1. K2AgBiSb2 (P-4m2): PBEsol lattice constant a 4.903 Å, lattice constant c 8.234 Å
2. Bi2SeS2 (Pm), sheet, 1 layer: PBE+D3(BJ) mean distance to the nearest neighbour 2.794 Å, height between the outermost atoms 6.961 Å, lattice constant a 4.041 Å, lattice constant b 6.995 Å
3. (110)-oriented ZnSe surface, 4.0 Å thick layer: PBE (remark: doubtful: it includes the strain energy of another functional's geometry) surface energy 0.23 J/m² [experiment: surface energy = 0.6 J/m² ((110) face, fracture energy, fracture experiments)]
4. SrAuSi3 (I4mm), (100) surface, 4.4 Å film: r2SCAN surface energy 0.78 J/m²